compound & space group & case & method & remark & maximum host-atom displacement [angstrom] \\
\hline
Zn3InFeO6 & R3m & neutral Cu interstitial, 33-atom cell & PBEsol & not the ground state & 0.969 \\
La2Rh2Au & P4/mbm & neutral native La interstitial (La_i), 30-site supercell & r2SCAN & - & 0.998 \\
Ta2CSi & P63/mmc & neutral native Ta interstitial (Ta_i), 32-site supercell & r2SCAN & - & 1.912 \\
Ba3Rh2BiO9 & P-3m1 & neutral Bi interstitial, 30-atom cell & r2SCAN & - & 2.767 \\